Computed values

| Crystal | Space group | System | Method | Remark | E_b (positive if bound) [eV] |
|---|---|---|---|---|---|
| Ru | P63/mmc, #194 | pair of carbon and nitrogen interstitials, 96-site supercell, 2.57 Å apart, sharing 3 host neighbours, C beside 6 Ru, N beside 6 Ru | RPBE on rescaled r²SCAN geometries | not checked against measurements | -0.360 |